Mg2CdNi3Zn2 [Immm, no. 71] | r²SCAN | formation energy per atom: -0.10 eV per atom
Sr2AgZn [Amm2] | BEEF-vdW | formation energy per atom: -0.29 eV per atom
GaAlP2 [R3m, no. 160] | AM05 | formation energy per atom: -0.47 eV per atom
V2PtC [R3m, no. 160] | GGA-PBEsol | formation energy per atom: -0.61 eV per atom
Cu2TlAlOSe3 [P1, no. 1] | r²SCAN | formation energy per atom: -0.66 eV per atom
Sr2IBr3 [P-4m2] | AM05 (remark: doubtful: it includes the strain energy of another functional's geometry) | formation energy per atom: -2.03 eV per atom
LaTiC [Pmmn, no. 59] | PET-OMat-S (machine-learned potential) | formation energy per atom: -0.44 eV per atom
Y4Sc2WO12 [P1, no. 1] | r²SCAN | formation energy per atom: -3.61 eV per atom
In2LuAlS6 [R3] | r2SCAN+SOC | formation energy per atom: -1.24 eV per atom
BeZn4SSe4 [R3m, no. 160] | r²SCAN | formation energy per atom: -0.87 eV per atom
CaBe5P4 [P-3m1, no. 164] | LDA | formation energy per atom: -0.45 eV per atom
ZrTiSi2 [Amm2, no. 38] | r2SCAN+rVV10 | formation energy per atom: -0.87 eV per atom
Mg2AsP3 [C2, no. 5] | HSE06 | formation energy per atom: -0.44 eV per atom
Li2ScYSe4 [P2/m, no. 10] | PET-MAD-S 1.6 (machine-learned potential) | formation energy per atom: -1.90 eV per atom
Al5P2AsBi2 [I-4m2] | mBEEF | formation energy per atom: -0.35 eV per atom
Ca3Cd2Al [P4/mmm, no. 123] | PET-MAD-S 1.6 (machine-learned potential) | formation energy per atom: -0.32 eV per atom